Simulation summary

Calculations on a Cd-for-In substitution in InAg3Mg4 (P4/mmm) (1-in-4 replacement) with r²SCAN yield a substitution energy of -0.04 eV.
Calculations on the SrHSBr(11-20) surface (P63mc) (11.7-Å-thick slab) with HSE12s yield a VBM depth below vacuum of 6.58 eV.
Calculations on CsPbF3 (R3c) with HSE yield a calculated largest E_g near the Fermi energy of 4.635 eV and a calculated ε(lowest unoccupied) − ε(highest occupied) of 4.635 eV.
With HSE, we obtain for a neutral As vacancy (site 1 of 3) in ordered In1.5Ga1.5NAs2 (Cm) (supercell of 36 atoms) a calculated ε(lowest unoccupied) − ε(highest occupied) of 0.000 eV.
With optB88-vdW, we obtain for a Ru-for-Ta substitution in 2H-TaSe2 (P63/mmc) (1-in-8 replacement) a density of states within about 0.4 eV of the Fermi energy of 0.475 states/eV per atom, a spin polarization ratio near the Fermi energy of -0.34 %, a cell spin magnetic moment of 0.377 Bohr magnetons and a maximum spin magnetic moment on a single atom of 0.076 Bohr magnetons.
Calculations on AlBaAsPO8 (P3m1) with r²SCAN yield a formation energy per atom of -2.36 eV/atom.
With MVS, we obtain for the (100) surface of IrBiS (Pca21) (12.3 Å film) a calculated E_gap of 0.48 eV.
With PET-OMAD-S (machine-learned potential), we obtain for the Al7La6(10-11) surface (R-3m) (9.9-Å-thick slab) a surface energy σ of 0.87 J/m^2.
With r²SCAN, we obtain for Al9CuAgTi (P4mm) a density of states within about 0.4 eV of the Fermi energy of 0.405 states/eV per atom.
With HSE12s, we obtain for neutral antisite Se on the Ge sublattice in HgCu2GeSe2Te2 (Fmm2) (supercell of 32 atoms) a density of states within about 0.4 eV of the Fermi energy of 0.100 states/eV per atom.
With GGA-PBEsol, we obtain for a Ni-for-Cu substitution in CoCu2Sr2O2S2 (I4/mmm) (1-in-8 replacement) a lattice parameter along the a axis of 3.807 Å, a unit-cell parameter c of 18.48 Å, an average bond length at the dopant site (4 nearest neighbors) of 2.320 Å and a ΔV_atom/V_atom of -0.407 %.
Calculations on a neutral Sr vacancy in Bi2MgSrCs2 (P-4m2) (supercell size: 24 atoms, reference: pure elements) with HSE (remark: doubtful: it includes the strain energy of another functional's geometry) yield a ΔE_f of 3.56 eV.
With HSE, we obtain for S substituting for N in LaIr2B2N (I4/mmm) (1 in 5) a substitution energy of 0.55 eV.
Calculations on a neutral Sr-on-La antisite in SrLaPSe (R3m) (28-atom cell, from the pure elements) with HSE (remark: doubtful: it includes the strain energy of another functional's geometry) yield a ΔE_f of 2.38 eV.
Calculations on the AlZr2Si2(100) surface (Immm) (7.7-Å-thick slab) with DFT-LDA yield a density of states within about 0.2 eV of the Fermi energy of 0.569 states/eV per atom.
With HSE, we obtain for the TiGeO4(001) surface (P21/c) (4.9-Å-thick slab) a calculated minimum direct band gap of 4.159 eV.
Calculations on a Br-for-Cl substitution (site 2 of 2) in PbCaNa2Cl6 (R3) (1-in-18 replacement) with HSE yield a substitution energy of 0.39 eV.
With GGA-PBEsol, we obtain for the Fe5As(010) surface (Cmmm) (11.8-Å-thick slab) a surface energy σ of 3.12 J/m^2.
With r²SCAN, we obtain for the GaPtGe(110) surface (F-43m) (8.4-Å-thick slab) a surface energy σ of 1.09 J/m^2.
With GFN1-xTB (tight binding), we obtain for a neutral Si vacancy (site 1 of 8) in SnSi8C (Cm) (supercell of 30 atoms) a density of states within about 0.4 eV of the Fermi energy of 0.385 states/eV per atom.
With HSE, we obtain for K2TeI3Br (Fmm2) a density ρ of 3.577 g/cm³, a mean nearest-neighbour distance of 3.093 Å, a lattice parameter along the a axis of 9.136 Å, a unit cell dimension b of 11.26 Å, a unit-cell parameter c of 12.03 Å and an avg. NN distance (I) of 2.949 Å.
With HSE, we obtain for a (110) film of ZrRhCuIn (about 9 Å thick, with Co for the outermost Cu) a calculated E_gap of 0.00 eV.
With DFT-LDA, we obtain for ordered Cu2GeSTe0.5Se1.5 (P1) (remark: doubtful: it includes the strain energy of another functional's geometry) an enthalpy of mixing ΔH_mix from the Imm2 end members Cu2GeSSe2 and Cu2GeSTe2 of 7.505 meV/atom.
With DFT-LDA, we obtain for a Ge-for-Ga substitution in SnGaNi (F-43m) (1-in-8 replacement) (remark: doubtful: it includes the strain energy of another functional's geometry) a substitution energy of 0.39 eV.